Simulation summary

the reaction HCl* + O* → OH* + Cl* on Mo(321) was studied in rev-vdW-DF2 (remark: not checked against measurements), where its reaction energy for separately adsorbed reactants and products equals -1.99 eV. Within LAK on r2SCAN geometries, a Zn atom (bonded to 5 O; 3.18 Å from the defect) at interstitial H (charge -1; as H on metal; nearest metals In at 1.9 Å, Zn at 1.9 Å, Zn at 2.4 Å, In at 2.5 Å and Ga at 3.2 Å) in a-In–Ga–Zn–O with cation ratio In:Ga:Zn = 5:1:6 (remark: such values missed their lab check; a learned potential made the glass; usually not the lowest form at this charge) is found to have a ⁶⁷Zn NQCC (C_Q) of -19.5 MHz.